1. isolated Ru adatom on one pseudomorphic Ru layer grown on Mo(110): GGA-PBEsol (remark: not checked against measurements; it may sink or react before it hops; probably depends on the cell's size; the added element's arrangement is assumed) hopping barrier along the easiest diffusion direction 0.444 eV, second-lowest directional hopping barrier for surface diffusion 0.584 eV, energy barrier for the exchange mechanism with a surface atom 0.096 eV
2. reaction Ru(acac)2(CO)2* → Ru(CH3C(O)CHC(CH2)O)(acac)(CO)2* + H* on Ru(0001) precovered with 15.7 Si per nm², 1.59 nm² cell, acac: acetylacetonate: RPBE//rev-vdW-DF2 (remark: an adsorbed state may be short-lived; the search may have missed a lower arrangement of the layer; the barrier may be too low, as DFT didn't follow the whole path) activation energy of the reverse reaction from the separately adsorbed products 1.74 eV
3. amorphous InGaZnO4 of low density (5.24 g/cm³), Ga atom (bonded to 5 O; to 4 O without the defect; 2.54 Å from the defect) at interstitial H (charge -1; as a hydroxyl; nearest metals Ga at 2.5 Å, In at 2.6 Å, In at 2.9 Å, Ga at 2.9 Å and In at 3.0 Å): r²SCAN (remark: such values missed their lab check; a learned potential made the glass; metals trap two of the electrons, and in HSE06 such forms are almost never as stable as charge +1; includes a lasting rearrangement of the glass; the sign means little, as η is near 1) ⁷¹Ga quadrupole coupling constant (C_Q) 19.9 MHz, η (EFG) 0.95
4. SiF4 adsorbed on bare α-quartz SiO2(0001), closed by siloxane bridges, coverage 0.70 per nm², intact: rev-vdW-DF2//r²SCAN+rVV10 (remark: not checked against measurements) adsorbate binding energy E_b (more negative = stronger binding) -0.20 eV
5. clean InN(0001)-2×2 with In adatoms, reaction SiH4(g) → SiH3* + H* (dissociative adsorption; SiH3 goes to the In adatom and H to the In rest atom) at an adatom and the nearest rest atom (bare In and bare In), 1.30 nm² cell: r²SCAN+rVV10 (remark: other bonds change too) TS distance between the Si and In atoms that become bonded 2.85 Å, TS distance between the H and In atoms that become bonded 1.80 Å, d(Si–H) at the TS (bond cleaved) 2.09 Å, lower bound on ν‡ (imaginary mode, absolute value) 147 cm-1
6. V_O in a-In-Ga-Zn-O (In:Ga:Zn = 2:3:1), sample average: HSE06 (relaxed in HSE06) + transition-state theory with r²SCAN prefactors (remark: a learned potential made the glass; not checked against measurements) activation energy for defect diffusion (charge +2, 100–400 °C) 1.54 eV
7. clean bixbyite In₂O₃(111), reaction InCl3(PEt3)2* + 3 H* (on O) → In vacancy holding 3 H + InCl3(PEt3)2(g) at a top In atom (originally bonded to 5 O), 1.78 nm² supercell: ωB97M-V//r²SCAN+rVV10 (remark: not checked against measurements; a state may be metastable) desorption energy (E_des) of the etch product 2.98 eV
8. a-In–Ga–Zn–O with cation ratio In:Ga:Zn = 5:1:6, In atom (with a share of the trapped electrons; neighbours O at 2.18, 2.25 and 2.27 Å; nearest metal Zn at 2.56 Å; 3.16 Å from the defect) at an O vacancy holding one H (charge -1; as H on metal; the missing O was bonded to 2 In and 2 Zn; nearest metals Zn at 1.9 Å, In at 2.1 Å, In at 2.1 Å, Zn at 2.5 Å and In at 3.2 Å): HSE06 ΔSCF on r²SCAN geometries (remark: not checked against measurements; a learned potential made the glass; it may ionize in a larger cell; metals trap two of the electrons, and in HSE06 such forms are almost never as stable as charge +1; without the cell's charged background, about 0.2 eV higher per unit of positive charge) ΔBE(In 3d) relative to the In mean in the defect-free film -0.46 eV